Calculated properties

formula & symmetry & system & theory & remark & result \\
\hline
reaction Ta(CH$_{3}$)$_{3}$Cl$_{2}$(g) + SiH$_{3}$N(CH$_{3}$)$_{2}$(g) → Ta(N(CH$_{3}$)$_{2}$)(CH$_{3}$)$_{3}$Cl(g) + SiH$_{3}$Cl(g) (ligand exchange) & - & - & transition-state theory with Eckart tunneling on r2SCAN-D4//ωB97X-D3(BJ) & not checked against measurements & log₁₀[k$_{∞}$(100 °C)/(cm³ molec⁻¹ s⁻¹)] -28.0; log₁₀[k$_{∞}$(200 °C)/(cm³ molec⁻¹ s⁻¹)] -25.5; log₁₀[k$_{∞}$(300 °C)/(cm³ molec⁻¹ s⁻¹)] -23.9; log₁₀[k$_{∞}$(400 °C)/(cm³ molec⁻¹ s⁻¹)] -22.7 \\
chlorine substituting for oxygen in amorphous indium gallium zinc oxide (In:Ga:Zn = 4:2:3) & - & charge +1, as a chloride ion, with Cl bonded to In at 2.46 Å, In at 2.73 Å & r2SCAN & a learned potential made the glass & harmonic wavenumber of the highest localised defect vibration (host immobilised) 271 cm⁻¹; Bader charge q$_{Bader}$ of that Cl -0.66 e \\
β-Si$_{3}$N$_{4}$(0001) with 6.0 × 10¹⁴ NH$_{2}$/cm² and 6.0 × 10¹⁴ NH/cm² & - & etch step (*N)2(*NH)SiBr + HF(g) → (*N)2(*NH)SiF + HBr(g) (HF replacing Br), simulation box with 1.50 nm² in-plane area & transition-state theory on HSE06-D3(BJ)//r2SCAN+rVV10 & r2SCAN+rVV10 missed its lab check on barriers & log10 of the rate constant in s⁻¹ for reaction from the adsorbed state at 25 °C -15.0; log10 of the rate constant in s⁻¹ for reaction from the adsorbed state at 250 °C -2.7; log10 of the rate constant in s⁻¹ for reaction from the adsorbed state at 600 °C 3.8 \\
reaction Cu(C2H5)* → Cu* + C2H5* on Al/Cu-terminated η2-CuAl(001) (axes b < c < a) & - & - & harmonic transition-state theory on optB88-vdW//rev-vdW-DF2 & the same calculation in rev-vdW-DF2 missed its lab check on barriers & log10 of the forward rate constant in s⁻¹ at 200 °C 6.9; log10 of the forward rate constant in s⁻¹ at 300 °C 8.0; log10 of the forward rate constant in s⁻¹ at 400 °C 8.7; log10 k$_{b}$ (s⁻¹ per site, unit coverages) at 300 °C 7.4 \\
amorphous oxide of In and Ga in the atomic ratio 2:1 & - & O atom (bonded to 1 In and 2 Ga; 2.71 Å from the defect) at an O vacancy holding one H (charge -1; as H on metal; the missing O was bonded to 1 In and 2 Ga; nearest metals Ga at 1.7 Å, Ga at 1.9 Å, In at 1.9 Å, In at 3.2 Å and In at 3.3 Å) & HSE06 on r2SCAN geometries & such values missed their lab check; a learned potential made the glass; it may ionize in a larger cell; metals trap two of the electrons, and in HSE06 such forms are almost never as stable as charge +1 & ¹⁷O quadrupole coupling C_Q (eQV_zz/h) 5.77 MHz \\
α-quartz SiO2 & P3221 & Ge on Si's site next to interstitial Cu, charge 0, spin 1/2, about C1 symmetry, nucleus: O with 1 Si at 1.60 Å and 1 Ge at 1.77 Å, 3.44 Å from the atom with the most spin & HSE06 & this charge is never the stable one & principal component of A(¹⁷O) with the smallest absolute value -19.4 MHz; ¹⁷O principal hyperfine coupling constant (middle by magnitude) -19.7 MHz; ¹⁷O principal hyperfine coupling constant (largest in magnitude) -39.7 MHz; core-polarization contribution to the ¹⁷O isotropic hyperfine coupling constant 4.85 MHz \\
1 ML H on diamond(111), i.e. one H atom per top-layer C atom & - & etch step (*C)3CH + CF3(g) → (*C)3C• + CHF3(g) (CF3• taking H), simulation box with 0.88 nm² in-plane area & r2SCAN+rVV10 & - & μ$_{⊥}$(TS) − μ$_{⊥}$(initial surface) per cell, positive toward the vacuum -0.32 e Å; outward dipole difference per cell, μ$_{final}$ − μ$_{initial}$, between the surfaces after and before the step, with any gaseous product desorbed -0.06 e Å \\
Zn monomer at a B step, the kind with triangular microfacets, on Zn(0001) & - & - & transition-state theory on PBEsol with r2SCAN+rVV10's prefactor & the same calculation in r2SCAN+rVV10 missed its lab check on barriers; only a scale, as the barrier is under 3 kT & terrace hopping rate per path at 25 °C 2.4e+11 s⁻¹; terrace hopping rate per path at 100 °C 3e+11 s⁻¹; terrace hopping rate per path at 250 °C 3.8e+11 s⁻¹; terrace hopping rate per path at 400 °C 4.4e+11 s⁻¹ \\
MgAl2O4 spinel & Fd-3m & Y on Mg's site & r2SCAN with HSE06 band edges & a further charge may be stable; this method missed its lab check & highest thermodynamically stable charge state 1 e; lowest thermodynamically stable charge state 0.00 e \\
reaction Hf(cyclo[CCHCHCHCH])(N(CH3)2)3* → Hf(N(CH3)2)3* + cyclo[CCHCHCHCH]* on Si-terminated HfSi(210) (axes b < c < a) & - & - & RPBE//rev-vdW-DF2 & this method puts whole depositions too far uphill; an adsorbate's ring lies on the surface, and has nearly left its metal & ΔE of reaction with adsorbates at infinite separation -0.57 eV \\
diffusion of the pair of substitutional Ti and a vacancy on Al sites along the coincidence interface of Al3Sc(111) with O-terminated α-quartz SiO2(0001) & - & 3:4 coincidence cell, rotation angle 30°, SiO$_{2}$ strained by 1.7% and 1.7% & PBEsol & the same calculation in r2SCAN missed its lab check; an idealized interface; not relaxed in its magnetic state; a lower structure may exist & defect formation energy at the boundary minus that of the same defect in bulk Al$_{3}$Sc -2.18 eV \\
initially bare tetragonal SrTiO3(001), SrO-ended, after replacing 7.4 O per nm² by 2 F each & - & reaction O(surface) + F2(g) → 2 F(surface) + 1/2 O2(g), 1.21 nm² cell & rev-vdW-DF2//r2SCAN+rVV10 & not checked against measurements; a rebuilt layer, which a real surface needn't reach & integral reaction energy at this coverage, averaged from zero coverage -5.30 eV \\
amorphous In-Ga-Zn-O (In:Ga:Zn = 1:3:6) & - & O atom (bonded to 1 Ga and 2 Zn; 2.85 Å from the defect) (the higher in coupling of 2 such) at interstitial H (charge -1; as H on metal; nearest metals Zn at 1.6 Å, Zn at 1.9 Å, Zn at 2.7 Å, Ga at 2.9 Å and Zn at 3.3 Å) & LAK on r2SCAN geometries & such values missed their lab check; a learned potential made the glass; usually not the lowest form at this charge; includes a lasting rearrangement of the glass & ¹⁷O quadrupole coupling C_Q (eQV_zz/h) 4.74 MHz \\
monoclinic zirconia & - & Sc–vacancy complex ($\mathrm{Sc_{Zr}}$–$\mathrm{v_{O}}$), charge 0, spin 1/2, on the O site with 3 Zr at a mean 2.09 Å, about C1 symmetry, nucleus: O with 4 Zr at 2.11 to 2.28 Å, 4.97 Å from the atom with the most spin & PBEsol on HSE06 geometries & the sign means little, as η is near 1 & e²qQ/h for ¹⁷O -0.68 MHz \\
SiH$_{3}$SiH$_{2}$SiH$_{2}$* → SiH$_{2}$SiH$_{2}$* + SiH$_{3}$* on the Ni/Si-terminated NiSi(010) surface (b < a < c) & - & - & harmonic transition-state theory on RPBE//rev-vdW-DF2 & an adsorbate has partly split & log10 of the forward rate constant in s⁻¹ at 200 °C 7.9; log10 of the forward rate constant in s⁻¹ at 300 °C 8.7; log10 of the forward rate constant in s⁻¹ at 400 °C 9.4 \\
Co_Al substitutional defect at the coincidence interface between RuAl(110) and O-terminated SiO$_{2}$(0001) (α-quartz) & - & interfacial solute density of one atom per 1.26 nm², 10:6 surface cells in coincidence at 0°, SiO$_{2}$ side strained by 1.1% and -1% & r2SCAN & this method missed its lab check; an idealized interface, with no sites tried inside the SiO2; the partner has distorted; the host has moments that may be an artifact; the interface was relaxed in a higher electronic state; may depend strongly on the coverage; the conductor would break within itself first; the fracture surfaces are metastable; the bare oxygen-rich face may have a lower form & Rice-Wang strengthening energy per solute atom (positive = strengthening, negative = embrittling), solute remaining on the RuAl surface -0.21 eV; solute-induced change in the work of separation per unit area, with the solute left on the RuAl fracture surface -0.03 J/m² \\
the reaction HCOOH* → HCOO* + H* on Ir(211) precovered with 1.6 (Cp) per nm² & - & 1.82 nm² cell & harmonic transition-state theory on optB88-vdW//rev-vdW-DF2 & the same calculation in rev-vdW-DF2 missed its lab check on clean surfaces' barriers; any barrier to entering the layer is left out & log10 γ (reaction probability per gas-phase collision with the surface, no blocking by the layer, 300 °C) 0.0 \\
amorphous oxide of Ga and Zn in the atomic ratio 5:1 & - & Ga atom (bonded to 6 O at 1.89 to 2.13 Å), defect-free, melt-quenched sample 7 & HSE06 on r2SCAN geometries & such values missed their lab check; a learned potential made the glass & ⁷¹Ga QCC (C_Q) -22.9 MHz \\
gaseous ZrCl(NH2) & - & name: amidochlorozirconium & binary-encounter-Bethe (BEB) theory on G0W0 levels//ωB97X-D3(BJ) & not checked against measurements; a ground state's spin is unsure & total electron-impact ionization cross section at 50 eV 12.3 Å²; total electron-impact ionization cross section at 70 eV 12.5 Å²; total electron-impact ionization cross section at 100 eV 11.8 Å²; total electron-impact ionization cross section at 200 eV 9.07 Å²; total electron-impact ionization cross section at 500 eV 5.20 Å²; total electron-impact ionization cross section at 1000 eV 3.12 Å² \\
wurtzite gallium nitride & P6$_{3}$mc & S–vacancy complex ($\mathrm{S_{N}}$–$\mathrm{v_{Ga}}$), charge +1, spin 3/2, about C3v symmetry, nucleus: Ga with 4 N at 1.93 to 1.94 Å, 1.94 Å from the atom with the most spin, mean of 3 alike & PBEsol on HSE06 geometries & the ground state is unsure; the isotropic part lacks core polarization & gallium-69 contact hyperfine constant -29.4 MHz; ⁶⁹Ga anisotropic hyperfine parameter b (A∥ = a + 2b) 1.40 MHz \\
O out-diffusion at Si-terminated NbSi$_{2}$(10$\bar{1}$2) & - & from the preferred subsurface site in the top 2.15 Å to the preferred adsorption site, at 1.0 O atoms per nm² & r2SCAN+rVV10 + harmonic transition-state theory on rescaled rev-vdW-DF2 geometries and vibrations & not checked against measurements; the saddle leads to a state with a displaced host atom & log10 k (k in s⁻¹) at 200 °C 11.7; log10 k (k in s⁻¹) at 300 °C 11.9; log10 k (k in s⁻¹) at 400 °C 12.0 \\
monoclinic HfO2 & P21/c & Mg on Hf's site next to Y on Hf's site, charge 0, spin 1/2, about C1 symmetry, nucleus: O with 1 O at 1.32 Å, 1 Hf at 2.26 Å and 1 Y at 2.39 Å, 1.32 Å from the atom with the most spin & DD-PBE0 on HSE06 geometries & - & ¹⁷O A$_{iso}$ -38.6 MHz; electron–nuclear dipolar coupling constant T for ¹⁷O (A∥ = A$_{iso}$ + 2T) -72.8 MHz; atomic spin population (Voronoi partitioning) 0.402 electrons \\
α-quartz germanium dioxide & P3$_{1}$21 & Ti-for-Ge substitution ($\mathrm{Ti_{Ge}}$), N↑ − N↓ equivalent to 1 μB at q = +1 and 0 μB at q = 0 & HISS & the same atoms are lower as another defect; such values missed their lab check & structural relaxation energy of the q = +1 state from the atomic positions of the q = 0 state 1.30 eV; Huang–Rhys factor S for relaxation in charge state +1 from the geometry of charge state 0 33; accepting-mode phonon energy ħΩ for charge state +1, along the +1/0 configuration coordinate 34 meV; structural relaxation energy of the q = 0 state from the atomic positions of the q = +1 state 1.64 eV; Huang–Rhys factor S for relaxation in charge state 0 from the geometry of charge state +1 34; accepting-mode phonon energy ħΩ for charge state 0, along the +1/0 configuration coordinate 45 meV \\
3C-gallium phosphide & - & W-for-Ga substitution ($\mathrm{W_{Ga}}$), charge +1, spin 1, about Td symmetry, nucleus: P with 1 W at 2.36 Å and 3 Ga at 2.40 Å, 2.36 Å from the atom with the most spin, mean of 4 alike & HSE06 & - & atomic spin population (Voronoi partitioning) 0.017 electrons; local s-channel spin population (PAW-sphere projection) -0.005 electrons; p-orbital spin population in the atom's PAW sphere -0.032 electrons; d-orbital spin population in the atom's PAW sphere 0.017 electrons \\
Ge(100)-(2×1):H (one H on each dimer atom) with 3.1 H per nm² replaced by F & - & periodic surface cell, 1.28 nm² in area & HSE06//r2SCAN+rVV10 & r2SCAN+rVV10 missed its lab check on level shifts & HOMO level of the slab's upper half relative to vacuum -6.30 eV; lowest empty level of the top half of the slab, measured from vacuum -4.53 eV \\
layered hexagonal (held flat) ZnO with Cd on 25% of the cation sites & - & clamped to the wurtzite phase's (0001) plane at +1% biaxial strain, one quasi-random Zn36Cd12O48 cell & r2SCAN+rVV10 & - & cell volume divided by the number of cation sites 23.38 Å3; c-to-a ratio 1.433; mean biaxial stress (tension positive) -12.6 GPa \\
wurtzite CdS & P63mc & interstitial Pd & r2SCAN+rVV10 with HSE06 band edges & a lower state may be missing; less sure for a partly filled d or f shell & transition level ε(+1/0) measured from the VBM 0.82 eV; transition level ε(+1/0) measured down from the CBM 1.41 eV \\
6-layer MoS$_{2}$ film with stacking AbA BcB CaC BcB AbA BcB, lettered from the bottom & - & stacking notation starts at the bottom, capitals mark anions & r2SCAN+rVV10 & not checked against measurements & mean electrostatic potential at the atomic positions in layer 2 referenced to that in layer 1 (bottom layer counted first) -46.8 mV; interlayer electron transfer from layer 1 up to layer 2 1.67 ×10¹² cm⁻²; mean electrostatic potential at the atomic positions in layer 3 referenced to that in layer 2 (bottom layer counted first) -54.5 mV; interlayer electron transfer from layer 2 up to layer 3 1.77 ×10¹² cm⁻²; mean electrostatic potential at the atomic positions in layer 4 referenced to that in layer 3 (bottom layer counted first) 55.0 mV; interlayer electron transfer from layer 3 up to layer 4 -1.78 ×10¹² cm⁻² \\
HZO & Pc & Al–Ti complex ($\mathrm{Al_{Hf}}$–$\mathrm{Ti_{Hf}}$), polar orthorhombic phase, Hf and Zr in alternate (001) planes, charge -2, spin 1/2, about C1 symmetry, nucleus: O with 1 Ti at 1.98 Å and 2 Zr at 2.04 to 2.16 Å, 1.98 Å from the atom with the most spin & HSE06 & - & ¹⁷O A$_{iso}$ 3.77 MHz; electron–nuclear dipolar coupling constant T for ¹⁷O (A∥ = A$_{iso}$ + 2T) -0.68 MHz; e²qQ/h for ¹⁷O 1.53 MHz; quadrupole asymmetry parameter 0.52; atomic spin population (Voronoi partitioning) -0.003 electrons; local s-channel spin population (PAW-sphere projection) -0.001 electrons \\
amorphous oxide of Ga and Zn in the atomic ratio 2:1 & - & O atom (bonded to 2 Ga and 1 Zn at 1.81 to 1.95 Å), defect-free, melt-quenched sample 4 & HSE06 on r2SCAN geometries & such values missed their lab check; a learned potential made the glass & ¹⁷O quadrupole coupling C_Q (eQV_zz/h) 6.55 MHz \\
amorphous oxide of In and Zn in the atomic ratio 1:2 & - & O atom (bonded to 1 In and 3 Zn at 1.90 to 2.20 Å), defect-free, melt-quenched sample 5 & r2SCAN & such values missed their lab check; a learned potential made the glass; the sign means little, as η is near 1 & ¹⁷O quadrupole coupling C_Q (eQV_zz/h) -1.87 MHz; η (EFG) 1 \\
perovskite-phase SrZrO$_{3}$ with Hf occupying 2 of the Zr sites in 8 formula units & - & single SQS, zero stress, space group P21/m & LDA & not checked against measurements & computed E$_{g}$ 3.86 eV \\